Calculated properties

Compound; Space group; System; Method; Remark; Result
β-gallium oxide; C2/m, No. 12; Te_O defect, on the O site with 3 Ga neighbours at a mean 1.91 Å, net spin 1 μB at charge +3 and 0 μB at charge +2; DD-r2SCAN; "one charge is never the lowest (negative U); such values missed their lab check"; emission FWHM at 0 K for electron capture in charge state +3 0.48 eV
CH2C + O → CHC + OH reaction with all species adsorbed on Ru(10-15); -; -; r2SCAN+rVV10//rev-vdW-DF2; the same calculation in rev-vdW-DF2 missed its lab check; energy barrier measured from the isolated adsorbed reactants 1.56 eV